Calculated properties

We ran RPBE//r²SCAN+rVV10 on the reaction O-H* + VCl4 → O-VCl3* + HCl (first ligand exchange) on hydroxylated α-Al2O3(0001) with 15.3 bridging OH/nm² (1.37 nm² surface cell) (remark: not checked against measurements; other bonds change too) and found that its adsorption energy before reaction (negative if bound) is -0.28 eV, its reaction energy (from the separated reactants to the separated products) is 0.29 eV, its reaction energy (from the separated reactants to the adsorbed products, before desorption) is 0.18 eV and its desorption energy of the gaseous product is 0.11 eV. When a C atom (in CH3; bonded to 3 H, and to Ti of the surface; one of 2 alike) of the adsorbed product of the step InMe2* → InMe* + Me* (earlier: InMe3 dissociates at its bond to Me) on bare (100) face of TiN (surface concentration Γ = 0.86 nm⁻²) is calculated with PBEsol ΔSCF on r²SCAN+rVV10 geometries (remark: not checked against measurements; the program warned about the relaxation's electronic state; the product may have lower forms), the core-level C 1s binding-energy shift (relative to C bonded to 3 H and In in gaseous InMe3, after adding the adsorbate-free surface's work function) is -3.47 eV. When atomic Cl adsorbed on Si-terminated CoSi2(111) precovered with 4.0 (Cp) per nm² (surface cell area 1.49 nm²) is calculated with rev-vdW-DF2 (remark: this method missed its lab check on clean surfaces; the surface itself rearranges; the layer rearranges into a lower form than its reference), the adsorption energy (negative if bound) is -3.37 eV. When wurtzite GaN alloyed with Mg and Ge at 16.7% and 16.7% of the cation sites, respectively (stress-free, one Ga32Mg8Ge8N48 SQS, most favourable unconstrained ferroelectric reversal path identified in a cell of 48 f.u.) is calculated with r²SCAN+rVV10, the volume per cation site (at the transition state) is 23.44 Å³, the c/a ratio (at the transition state) is 1.633 and the computed band gap (at the transition state) is 1.63 eV. When an O atom (bonded to 2 In and 2 Zn; 3.95 Å from the defect) at interstitial H (charge -1; as H on metal; nearest metals Zn at 1.6 Å, In at 2.0 Å, In at 2.7 Å, Zn at 2.7 Å and Zn at 2.8 Å) in amorphous oxide of In and Zn in the atomic ratio 1:1 is calculated with LAK on r²SCAN geometries (remark: such values missed their lab check; a learned potential made the glass; usually not the lowest form at this charge; includes a lasting rearrangement of the glass), the quadrupole coupling C_Q of ¹⁷O is 2.45 MHz. We ran r²SCAN+rVV10//rev-vdW-DF2 on adsorbed SiHI3 on Si–Ti-terminated C54-TiSi2(131) (lattice constants ordered a < b < c) (remark: the same calculation in rev-vdW-DF2 missed its lab check; some starts fell apart, so it may be short-lived) and found that its adsorption energy (negative if bound) is -2.83 eV. We ran HSE06 on a carbon substitutional on germanium in Ge4SeS3 (#2) (ordered alloy, 2i site coordinated by 2 S and 1 Se, mean distance 2.47 Å) (remark: unreliable, as a larger cell changes the relaxation energy greatly) and found that its relaxation energy (electron capture at charge +1) is 0.23 eV and its mean phonon energy (electron capture at charge +1) is 26 meV. We ran RPBE//r²SCAN+rVV10 on the etch step *PdCl + *Cl → PdCl2(g) (the Pd is an adatom, and takes Cl from the terrace) on Pd(111) with 3.8 Cl/nm² on the terrace (1.05 nm² surface cell) (remark: not checked against measurements; its electronic state is in doubt; the saddle may be that of another motion) and found that its activation barrier is 0.01 eV and its reverse barrier (from the adsorbed products) is 0.42 eV. When an ordered monolayer of the carboxylic acid C12H24O3 (R-COOH → RCOO* + H*, R = 11-hydroxyundecyl, H* on a surface anion) on clean (10-10) facet of GaN is calculated with optB88-vdW on rev-vdW-DF2 geometries (remark: not checked against measurements; a small difference, which magnifies errors), the reaction energy per added molecule (on going from 2.43 to 3.04 per nm², negative if favourable) is -5.0 eV and the reaction energy per added molecule (on going from 3.04 to 4.06 per nm², negative if favourable) is -3.6 eV. We ran r2SCAN on an O atom (bonded to 1 In, 2 Ga and 1 Zn at 1.93 to 2.30 Å) in amorphous In-Ga-Zn oxide (In:Ga:Zn = 1:2:1) (defect-free, quenched sample 7) (remark: such values missed their lab check; a learned potential made the glass) and found that its quadrupole coupling C_Q of ¹⁷O is 1.06 MHz and its field-gradient asymmetry η is 0.56. We ran ωB97M-V/C-PCM//B3LYP-D4 on germanium–germanium bond cleavage of GeH2(OH)–GeH3 by acid hydrolysis with H3O⁺ in water, modelling germanium (3 extra explicit H2O, [etchant] = 1 M, direct route, no adduct) (remark: this method missed its lab check; probably too high, as the hydronium must stay beside the bond) and found that its Gibbs energy of the reactant complex relative to the separated reactants (25 °C) is 24.5 kJ/mol, its Gibbs energy of the transition state relative to the separated reactants (Ge-O forms, Ge-Ge breaks and H transfer, 25 °C) is 199.1 kJ/mol and its Gibbs energy of the product complex relative to the separated reactants (25 °C) is 36.3 kJ/mol. We ran HSE06 on r²SCAN geometries on an O atom (bonded to 3 Ga at 1.90 to 1.94 Å) in amorphous indium gallium zinc oxide with an atomic ratio of In:Ga:Zn = 2:3:1 (melt-quench model no. 8, without defects) (remark: such values missed their lab check; a learned potential made the glass) and found that its quadrupole coupling C_Q of ¹⁷O is 5.05 MHz. We ran rev-vdW-DF2 on the HF* → F* + H* step on Si-terminated Mo3Si(110) carrying a preadsorbed fluorine density of 8.9 per nm² (surface cell area 1.35 nm²) (remark: this method missed its lab check on clean surfaces' barriers; the surface itself rearranges; it binds differently on the clean surface) and found that its energy of the transition state less that on the clean surface, both relative to the gas is -0.05 eV. When a zirconium substitutional on silicon neighboring a germanium substitutional on silicon in α-quartz silicon dioxide (overall spin moment 0 μB when the defect charge is 0, 1 μB when it is -1) is calculated with HSE06 + one-dimensional multiphonon theory (remark: the same atoms are lower as another defect; the pair isn't bound at some charges; one vibration describes it poorly; from an extrapolated curve; such values missed their lab check badly, and real capture can be far faster), the direct multiphonon capture cross-section at 300 K (electron capture at charge 0) is 1.4e-20 cm², the direct multiphonon capture cross-section at 450 K (electron capture at charge 0) is 1.5e-18 cm², the direct multiphonon capture coefficient at 300 K (electron capture at charge 0) is 2.3e-13 cm³/s and the activation energy of the capture cross-section near 300 K (electron capture at charge 0) is 0.35 eV. We ran optB86b-vdW on r²SCAN geometries on iridium interstitial migration in tantalum disilicide (#180) (remark: not checked against measurements) and found that its migration barrier (along [100]) is 1.95 eV, its migration barrier (in all three dimensions) is 2.25 eV and its solution energy at the highest saddle (against bulk Ir) is 4.48 eV. We ran binary-encounter-Bethe (BEB) theory on G0W0 levels//ωB97X-D3(BJ) on gaseous IrMe2 (name: dimethyliridium) (remark: not checked against measurements) and found that its electron-impact ionization rate coefficient (Maxwellian electrons, kT = 2 eV) is 9.8e-16 m³/s, its electron-impact ionization rate coefficient (Maxwellian electrons, kT = 3 eV) is 5.8e-15 m³/s, its electron-impact ionization rate coefficient (Maxwellian electrons, kT = 5 eV) is 2.9e-14 m³/s and its electron-impact ionization rate coefficient (Maxwellian electrons, kT = 10 eV) is 1.3e-13 m³/s. We ran r2SCAN on niobium diffusion via vacancies in tantalum diboride (#191) (Ta-site substitutional–vacancy pair, vacancy also on the Ta site) (remark: this method missed its lab check; the ideal crystal is unstable in this method) and found that its activation energy of diffusion at a fixed vacancy concentration is 6.15 eV. We ran HSE06 ΔSCF on r²SCAN geometries on a hydrogen interstitial neighboring a scandium substitutional on hafnium in HZO (#7) (polar orthorhombic phase, Hf and Zr in alternate (001) planes, charge 0, atom: O with 1 H at 0.97 Å, 1 Sc at 2.17 Å, 1 Hf at 2.24 Å and 1 Zr at 2.31 Å, 1.0 Å from the defect) (remark: such values missed their lab check) and found that its core-level O 1s binding-energy shift (relative to the same site in the perfect crystal) is 2.15 eV and its core-level O 1s binding-energy shift (relative to the mean over O's sites in the perfect crystal) is 1.91 eV. We ran BEEF-vdW on rev-vdW-DF2 geometries on an ordered monolayer of the alcohol C12H26O (R-OH → RO* + ½ H2, R = dodecyl) on clean Ir(111) single-crystal surface (3.93 molecules/nm², 1 per cell) (remark: not checked against measurements) and found that its work function of the uncoated surface is 5.72 eV. When the 6-cation-layer brookite TiO2(010) slab in vacuum (H2O adsorbed on both surfaces at 2 per 47 Å² each, indexed to lattice parameters 9.2, 5.4 and 5.1 Å) is calculated with r²SCAN+rVV10 (remark: not checked against measurements; sensitive to the arrangement of H; the k-mesh can miss a band edge), the electron affinity (from the bulk band edge, mean of both faces) is 4.39 eV. When the decomposition HCOOH* → HCO* + OH* at 2.3 (Cp) nm⁻² precoverage on Mo(110) (surface cell area 1.75 nm²) is calculated with harmonic transition-state theory on optB88-vdW//rev-vdW-DF2 (remark: the same calculation in rev-vdW-DF2 missed its lab check on clean surfaces' barriers; any barrier to entering the layer is left out), the log10 of the reaction probability per collision from the gas (300 °C, if the layer doesn't block it) is 0.0. When a nitrogen substitutional on oxygen in baddeleyite (zirconium oxide) (at the O site with 3 Zr neighbors (average distance 2.09 Å), spin moment 1 μB in the +2 charge state and 0 μB in the +1 charge state, with the +1 charge state in a metastable structure) is calculated with DD-r²SCAN + one-dimensional multiphonon theory with HSE06 coupling (remark: it has rearranged away from the named sites; one charge is never the lowest (negative U); other routes probably dominate; depends on where the coupling is taken; such values missed their lab check badly, and real capture can be far faster), the direct multiphonon capture cross-section at 300 K (electron capture at charge +2) is 3.2e-24 cm². We ran harmonic transition-state theory on r²SCAN+rVV10//rev-vdW-DF2 on deligation of acetylacetonate, Al(acac)Cl2* → AlCl2* + acac*, on Al-terminated NiAl(100) (acac: acetylacetonate) (remark: the same calculation in rev-vdW-DF2 missed its lab check on barriers; an adsorbate has partly split; DFT didn't follow the whole path) and found that its log10 of the forward rate constant in s⁻¹ (200 °C) is 2.8, its log10 of the forward rate constant in s⁻¹ (300 °C) is 4.7 and its log10 of the forward rate constant in s⁻¹ (400 °C) is 6.0. When a silicon substitutional on yttrium neighboring a fluorine substitutional on oxygen in cubic yttrium(III) oxide (#206) (charge +2, C1 symmetry, local vibrational mode: the 3rd highest of 4, mainly a stretch of O-Si) is calculated with r2SCAN, the share of the mode's kinetic energy (on an O 1.69 Å from the defect's Si, the highest in share of 3 such) is 0.53, the share of the mode's kinetic energy (on the defect's Si) is 0.35, the share of the mode's kinetic energy (on an O 1.69 Å from the defect's Si, the 2nd highest in share of 3 such) is 0.02, the share of the mode's kinetic energy (on an O 1.69 Å from the defect's Si, the 3rd highest in share of 3 such) is 0.02 and the angle of the motion from a ⟨110⟩ direction (for the defect's Si) is 19 degrees.